Simulation summary

Sc2PtAl (space group Pmm2)
functional: r²SCAN
volume: 18 Å³/atom

Cu2GaS3 (space group #44)
functional: r²SCAN
volume: 18 Å³/atom

LiCe2GaS5 (space group #36)
functional: r²SCAN
volume: 21 Å³/atom

RuMo2Se4 (space group #1)
functional: r²SCAN
volume: 22 Å³/atom

La3ZnSn3 (space group #12)
functional: r²SCAN
volume: 29 Å³/atom

Eu3SiO6 (space group #36)
functional: r²SCAN
volume: 14 Å³/atom

Ce2GeNbN5 (space group #36)
functional: r²SCAN
volume: 13 Å³/atom

La5AgZn4 (space group #123)
functional: r²SCAN
volume: 27 Å³/atom

InAlSn (space group #216)
functional: r²SCAN
volume: 26 Å³/atom

Chevrel-phase MgMo3Se4 (space group #2)
functional: r²SCAN
volume: 21 Å³/atom

Tl3NpTi2Te6 (space group #12)
functional: r2SCAN+rVV10
volume: 31 Å³/atom

Zr2IrPt (space group Pmc21)
functional: r²SCAN
volume: 19 Å³/atom